[r²SCAN+rVV10] clean amorphous Al₂O₃ surface, ligand transfer O* + MoF6 → O-MoF5* + F*, which hands F to a top Al atom (originally bonded to 3 O), A = 1.11 nm² per surface cell (remark: one patch of a glass that a learned potential made): F-Al distance at the transition state (a bond that the reaction forms) = 1.69 Å, Mo-O distance at the transition state (a bond that the reaction forms) = 1.84 Å, Mo-F distance at the transition state (a bond that the reaction breaks) = 2.60 Å, lower bound on the transition state's imaginary frequency = 94 cm-1